Simulation summary

| crystal | symmetry | system | theory | remark | result |
|---|---|---|---|---|---|
| InPaO4 | P4/mmm | - | hybrid DFT (HSE06) | - | calculated band gap E_g 3.33 eV |
| Cu7Ag | Fm-3m | - | DFT (r2SCAN) | - | magnetic moment 0.00 μB per atom |
| 312 MAX phase Ti3GeC2 | - | - | DFT (r2SCAN) | - | V/N 12.3 Å3/atom |
| BiSbSe3 | R3m | - | r2SCAN+rVV10 | - | magnetic moment 0.00 μB per atom |
| FeTiN2 | R-3m | - | DFT (r2SCAN) | - | magnetic moment 0.00 μB per atom |
| pyrite-type MgSe2 | - | - | DFT (r2SCAN) | - | calculated minimum direct band gap 2.18 eV |
| Rb4O | Cmmm | spin-orbit: if heavy | phonons alone in r2SCAN, at 300 K | relaxed again to an a axis 11% longer than its try's | intrinsic (phonon-limited) resistivity ρ_e-ph at T = 300 K (r²SCAN plus SOC correction, if any) 16.78 uOhm cm; electron λ_mfp (300 K, r2SCAN, any SOC correction applied) 24.6 nm |
| AgScTe2 | R-3m | (10-17) surface | DFT (r2SCAN) | perhaps lowered by a distortion | γ_surf 0.24 J/m² |
| Ni2CrWO8 | Pmmn | - | DFT (r2SCAN) | - | V/N 12.0 Å3/atom |
| Zn2W3O8 | P6_3mc | temperature: 300, grain: 50 | Boltzmann equation in PET-MAD, on a structure that the potential relaxed and DFT didn't | - | mean phonon thermal conductivity κ_ph at 300 K from the Peierls-Boltzmann equation with a learned interatomic potential 12.07 W m-1 K-1; lattice thermal conductivity (LTC) along the highest-LTC direction, MLFF-based BTE, 300 K 14.66 W m-1 K-1; smallest principal value of the MLIP-based BTE lattice thermal conductivity tensor at 300 K 6.90 W m-1 K-1; MLIP-based Boltzmann-transport lattice thermal conductivity anisotropy (highest/lowest direction) at 300 K 2.12; average isotopically pure lattice thermal conductivity at 300 K (BTE, machine-learning potential) 12.32 W m-1 K-1; average fractional linewidth Γ/ω at T = 300 K from the phonon BTE with an ML potential 1.05 % |
| V6CoAl | Pm-3 | spin-orbit: if heavy | r2SCAN with the coupling to phonons | - | r2SCAN electronic specific heat coefficient γ, including any spin-orbit correction 41.49 mJ/(mol K²) |
| LuInN2 | R-3m | temperature: 300 | r2SCAN+rVV10 | - | largest eigenvalue of κ_lat (r2SCAN, phonon BTE, T = 300 K) 17.77 W m-1 K-1; average LTC at 300 K excluding isotope scattering, from r2SCAN Boltzmann transport calculations 16.34 W m-1 K-1; τ_4ph⁻¹/τ_tot⁻¹ for heat-carrying modes (r2SCAN-BTE, T = 300 K) 8.0 %; mean free path above which phonons carry half of the heat at 300 K (Boltzmann transport, r²SCAN) 37.9 nm; BTE-calculated LTC along the a axis at 300 K using r2SCAN 17.77 W m-1 K-1; κ_lat,b (300 K, BTE, r2SCAN) 17.77 W m-1 K-1 |